Calculated properties

amorphous form of InGaZnO₄, O atom (bonded to 2 In, 1 Ga and 1 Zn; 3.26 Å from the defect) at an O vacancy holding one H (charge -1; as H on metal; the missing O was bonded to 1 In, 1 Ga and 1 Zn; nearest metals In at 1.6 Å, Ga at 1.7 Å, Zn at 2.5 Å, Zn at 2.7 Å and Ga at 3.7 Å)
functional: DFT (r2SCAN)
remark: not checked against measurements; a learned potential made the glass; metals trap two of the electrons, and in HSE06 such forms are almost never as stable as charge +1; without the cell's charged background, about 0.2 eV higher per unit of positive charge; with the core hole its sign may differ
initial-state O 1s binding-energy shift (relative to its element's mean in the defect-free film): 0.12 eV
initial-state O 1s binding-energy shift (relative to the same atom without the defect): -0.13 eV